Compound	Case	Functional	Remark	-2/-3 trap level above the valence band edge of amorphous HfO2 [eV]
substitutional Ti on an Hf site near the amorphous HfO2/amorphous SiO2 interface	d = 0.4 Å from interface 2 into a-HfO2, local coordination 7 × O	r²SCAN	one site in one model; a metastable level in HSE06; the glass itself may hold the carrier; includes a wider rearrangement of the stack; not converged with the cell's size; the same calculation in HSE06 missed its lab check	3.74